Calculations on ScNiIrGa (I-4m2, #119) with r2SCAN yield an imaginary part of the dielectric constant due to interband transitions at 0.5 eV of 30, an imaginary part of the dielectric constant due to interband transitions at 0.75 eV of 27, an imaginary part of the dielectric constant due to interband transitions at 1 eV of 34, an imaginary part of the dielectric constant due to interband transitions at 1.25 eV of 28, an imaginary part of the dielectric constant due to interband transitions at 1.5 eV of 22 and an imaginary part of the dielectric constant due to interband transitions at 2 eV of 16.
With r2SCAN, we obtain for La6Mg23Ge (Fm-3m) an imaginary part of the dielectric constant due to interband transitions at 0.5 eV of 79, an imaginary part of the dielectric constant due to interband transitions at 0.75 eV of 78, an imaginary part of the dielectric constant due to interband transitions at 1 eV of 47, an imaginary part of the dielectric constant due to interband transitions at 1.25 eV of 35, an imaginary part of the dielectric constant due to interband transitions at 1.5 eV of 31 and an imaginary part of the dielectric constant due to interband transitions at 2 eV of 20.
With r2SCAN, we obtain for LiMg2In3 (Cmmm, #65) an imaginary part of the dielectric constant due to interband transitions at 0.5 eV of 52, an imaginary part of the dielectric constant due to interband transitions at 0.75 eV of 19, an imaginary part of the dielectric constant due to interband transitions at 1 eV of 13, an imaginary part of the dielectric constant due to interband transitions at 1.25 eV of 26, an imaginary part of the dielectric constant due to interband transitions at 1.5 eV of 22 and an imaginary part of the dielectric constant due to interband transitions at 2 eV of 17.
With r2SCAN, we obtain for Y3Ir2 (R-3) an imaginary part of the dielectric constant due to interband transitions at 3 eV of 16 and an imaginary part of the dielectric constant due to interband transitions at 5 eV of 6.3.
With r2SCAN+rVV10, we obtain for La2C (R-3m) an imaginary part of the dielectric constant due to interband transitions at 3 eV of 11 and an imaginary part of the dielectric constant due to interband transitions at 5 eV of 4.0.
Calculations on CaIn2 (Imma) with r2SCAN yield an imaginary part of the dielectric constant due to interband transitions at 3 eV of 14 and an imaginary part of the dielectric constant due to interband transitions at 5 eV of 4.1.
With r2SCAN, we obtain for Y3Co4B4N3 (I4/mmm, #139) an imaginary part of the dielectric constant due to interband transitions at 3 eV of 12 and an imaginary part of the dielectric constant due to interband transitions at 5 eV of 5.0.
With r2SCAN, we obtain for MgRhAuZn (Pmmm, #47) an imaginary part of the dielectric constant due to interband transitions at 3 eV of 13 and an imaginary part of the dielectric constant due to interband transitions at 5 eV of 5.5.